First-principles data

| compound | space group | case | method | remark | result | lab value |
|---|---|---|---|---|---|---|
| Si5C3Ge2 | R3m | -1% (0001) biaxial strain | DFT (PBEsol) | - | density of states N(E) averaged over approximately EF ± 0.2 eV 0.241 states/eV per atom | - |
| shandite-type Ni3Pb2Se2 | R-3m | -0.75% (10-10) biaxial strain | DFT (PBEsol) | - | density of states N(E) averaged over approximately EF ± 0.2 eV 0.551 states/eV per atom; strain-induced change in total energy 0.668 meV per atom; direction-averaged in-plane stress σip (positive for tension) -0.752 GPa | - |
| Fe2RhAl | P4/mmm | - | revPBE | - | density of states N(E) averaged over approximately EF ± 0.2 eV 0.719 states/eV per atom; avg. Fermi velocity vF 2.954 10⁵ m/s; near-EF spin polarization 42.94 %; maximum site-projected spin moment 2.123 μ_B | - |
| PtNiGa2 | P4/mmm | +2.4% (001) biaxial strain | DFT (PBE) | - | density of states N(E) averaged over approximately EF ± 0.2 eV 0.499 states/eV per atom | - |
| HfW2N3 | P-3m1 | - | DFT (PBEsol) | - | density of states N(E) averaged over approximately EF ± 0.2 eV 0.404 states/eV per atom | - |
| Al2NAs | Pmn2_1 | - | DFT (PBE) | - | density of states N(E) averaged over approximately EF ± 0.2 eV 0.084 states/eV per atom | - |
| PtAl3 | P4/mmm | on the lattice of CuAl3 | DFT (PBEsol) | - | density of states N(E) averaged over approximately EF ± 0.2 eV 0.311 states/eV per atom | - |
| Cu2Co3Ni3 | R-3m | - | DFT (PBEsol) | - | density of states N(E) averaged over approximately EF ± 0.2 eV 1.361 states/eV per atom; near-EF spin polarization -75.61 %; maximum site-projected spin moment 1.873 μ_B | - |
| tetragonal WSi2 | - | - | AM05 | - | density of states N(E) averaged over approximately EF ± 0.2 eV 0.083 states/eV per atom | - |
| Ru3Pt | Pm-3m | constrained to the Fe3Pt lattice | DFT-LDA | - | density of states N(E) averaged over approximately EF ± 0.2 eV 0.689 states/eV per atom; avg. Fermi velocity vF 8.456 10⁵ m/s | - |
| NaLiNbO2 | P3m1 | 10 GPa | revTPSS | - | density of states N(E) averaged over approximately EF ± 0.2 eV 0.324 states/eV per atom | - |
| HfTaSn2S8 | - | 2D sheet, biaxial in-plane strain ε = -0.75% | DFT-LDA | - | density of states N(E) averaged over approximately EF ± 0.2 eV 0.136 states/eV per atom; strain-induced change in total energy 1.197 meV per atom; mean normal membrane stress (tension positive) -0.714 N/m | - |
| MnNiP | P-62m | - | RPBE | - | density of states N(E) averaged over approximately EF ± 0.2 eV 0.579 states/eV per atom; near-EF spin polarization -65.50 %; maximum site-projected spin moment 2.248 μ_B | - |
| Sn3Pb3Si2 | P3m1 | - | PBEsol+SOC | - | density of states N(E) averaged over approximately EF ± 0.2 eV 0.237 states/eV per atom | - |
| cubic ZrN | - | - | WC | - | density of states N(E) averaged over approximately EF ± 0.2 eV 0.324 states/eV per atom | - |
| Nb4TiCN4 | R3m | 5 GPa | r2SCAN meta-GGA | - | density of states N(E) averaged over approximately EF ± 0.2 eV 0.416 states/eV per atom | - |
| NbW | R-3m | - | DFT (PBE) | - | density of states N(E) averaged over approximately EF ± 0.2 eV 1.125 states/eV per atom | - |
| AuCu3-type ScIn3 | - | - | AM05 | - | density of states N(E) averaged over approximately EF ± 0.2 eV 0.494 states/eV per atom; G_Hill 28.29 GPa; Young's modulus (Voigt–Reuss–Hill average) 73.99 GPa; elastic tensor component C11 102.1 GPa; elastic tensor component C12 45.11 GPa; elastic tensor component C44 28.15 GPa | - |
| CoNi | P6_3/mmc | - | r2SCAN meta-GGA | - | density of states N(E) averaged over approximately EF ± 0.2 eV 0.985 states/eV per atom; avg. Fermi velocity vF 3.467 10⁵ m/s; near-EF spin polarization -72.68 %; maximum site-projected spin moment 1.880 μ_B | CoNi (Fm-3m): ordered moment = 1.8 μB (for Co, neutron diffraction) |
| HfSnS4 | C2/m | - | DFT (PBE) | doubtful | density of states N(E) averaged over approximately EF ± 0.2 eV 0.072 states/eV per atom | - |
| CuZnO2 | P3m1 | - | r2SCAN+rVV10 | - | density of states N(E) averaged over approximately EF ± 0.2 eV 0.631 states/eV per atom; avg. Fermi velocity vF 2.260 10⁵ m/s | - |
| Ta3Hf2C5 | I4/mmm | - | LAK | - | density of states N(E) averaged over approximately EF ± 0.2 eV 0.246 states/eV per atom | - |
| TiIrCoNi | Pmmm | - | DFT (PBEsol) | - | density of states N(E) averaged over approximately EF ± 0.2 eV 0.857 states/eV per atom; avg. Fermi velocity vF 2.954 10⁵ m/s; near-EF spin polarization -2.14 %; maximum site-projected spin moment 0.727 μ_B | - |
| NbSnS2 | P6_3/mmc | 6 GPa | DFT (PBEsol) | - | density of states N(E) averaged over approximately EF ± 0.2 eV 0.278 states/eV per atom | - |